First-principles data

ordered TaTe₀.₅S₁.₅, nanosheet by PET-OMat-S (machine-learned potential) (remark: doubtful: the cell and its end members may not have kept one structure) -> alloy formation energy referenced to the corresponding TaS₂ and TaTe₂ sheets -7.738 meV per atom
ordered TaTe₁.₂₅S₀.₇₅, nanosheet by revPBE (remark: doubtful: it includes the strain energy of another functional's geometry) -> alloy formation energy referenced to the corresponding TaS₂ and TaTe₂ sheets -13.57 meV per atom